Calculations on a C atom (in C8H11O2Si; bonded to 2 C and Si) of the adsorbed product of the step O-H* + SiPh(OMe)3 → O-SiPh(OMe)2* + MeOH on SiO2(101) (α-cristobalite, single SiOH: 4.9 nm⁻²) (coverage = 0.61/nm2) with r2SCAN on r2SCAN+rVV10 geometries (remark: the product may have lower forms) yield a net Bader charge of the carbon atom in the ground state of -0.71 e, a Bader charge on core-ionised C, counting the hole's positive charge of -1.50 e and a core-hole-induced increase in the adsorbate's Bader electron count (overestimates CT) of 0.07.

Calculations on the exchange of a solute In atom with a neighboring Ru vacancy in hexagonal elemental ruthenium (Ru) (P63/mmc) (jump vector (1, 1, 0) in fractional coordinates, jump length 2.7 Å) with PBEsol + a wind-force scattering model (remark: the same calculation in r2SCAN missed its lab check; its sign is often wrong in transition metals) yield an electron-wind coefficient K = Z*_wind ρ for current along the jump (negative for a push along the electron flow) of 56 μΩ-cm.

Calculations on an O atom (bonded to 2 In, 1 Ga and 1 Zn; 3.71 Å from the defect) at interstitial H (charge +1; as a hydroxyl; nearest metals Zn at 2.6 Å, In at 2.6 Å, In at 2.7 Å, Ga at 3.4 Å and Ga at 3.4 Å) in amorphous InGaZnO4 (cooled at 270 K/ps) with DFT-r2SCAN (remark: not checked against measurements; a learned potential made the glass; without the cell's charged background, about 0.2 eV higher per unit of positive charge; with the core hole its sign may differ) yield an initial-state O 1s binding energy relative to the average for oxygen in the defect-free film of 0.18 eV and an initial-state ΔBE(O 1s) vs. the same atom without the defect of 0.11 eV.

With RPBE at r2SCAN's lattice, we obtain for the Ca_Hf–N_O complex in baddeleyite-type hafnium(IV) oxide (charge +1, at a 3-fold site of O, C1 symmetry, local vibrational mode: the only one, mainly a stretch of O-N) (remark: its lab check passed, but had no case like this) a wave number within the harmonic approximation of 1329 cm-1.

With DFT-r2SCAN, we obtain for a Zn atom (bonded to 4 O at 1.92 to 2.01 Å) in amorphous multicomponent oxide with In, Ga and Zn cations in a mole ratio of 5:1:6 (undefected host, quenched structure no. 3) (remark: such values missed their lab check; a learned potential made the glass) a ⁶⁷Zn NMR quadrupolar coupling parameter C_Q of 16.6 MHz and a quadrupolar asymmetry parameter η_Q of 0.86.

With transition-state theory on optB88-vdW//r2SCAN+rVV10, we obtain for the reaction Hf(NO3)4 → Hf(NO3)3* + NO3* on hydroxylated monoclinic ZrO2(-111), with 4.5 bridging OH per nm² (1.33 nm² cell, gas at 10 Pa) (remark: r2SCAN+rVV10 missed its lab check on sticking probabilities; a higher saddle may lie on the way) a log10(k_−1/s⁻¹) for the reverse step at 250 °C of 8.4.

With HSE06 on r2SCAN geometries (VASP), we obtain for Bi on Si's site at the extrinsic stacking fault on (111) in Si (Fd-3m) (charge +1, relative to its site in the bulk) (remark: not checked against measurements) a site energy at 1.2 Å from the fault center (cubic stacking) of 0.007 eV and a site energy at 2.0 Å from the fault center (hexagonal stacking) of -0.065 eV.

With r2SCAN+rVV10, we obtain for a ferroelectric Pca2_1 Hf0.5Zr0.5O2(001) film sandwiched between Mo(110) electrodes under short-circuit conditions (8 cation planes thick, ordered alloy, bcc Mo strained to fit the film, abrupt single-domain model, polarization counted from cubic fluorite, with 1/2 O added for each outermost cation at its top interface, polarized away from the top interface, planes counted from the interface that the polarization points away from) (remark: not checked against measurements) a layer-resolved out-of-plane cation–anion polar shift (cation layer 1) of 0.32 angstrom, a layer-resolved out-of-plane cation–anion polar shift (cation layer 2) of 0.28 angstrom, a layer-resolved out-of-plane cation–anion polar shift (cation layer 3) of 0.29 angstrom, a layer-resolved out-of-plane cation–anion polar shift (cation layer 4) of 0.29 angstrom, a layer-resolved out-of-plane cation–anion polar shift (cation layer 5) of 0.30 angstrom and a layer-resolved out-of-plane cation–anion polar shift (cation layer 6) of 0.30 angstrom.

Calculations on Ti at a Σ17(530)[001] STGB of bcc Mo (A = 0.87 nm² per solute) with DFT-PBEsol (remark: the same calculation in r2SCAN missed its lab check) yield an E_seg,min (from a bulk Mo substitutional site, negative if bound) of 0.11 eV.